Compound; Method; Interface energy [J/m²]
Bi contact on CdSe(101̄0); DFT-r2SCAN; 0.55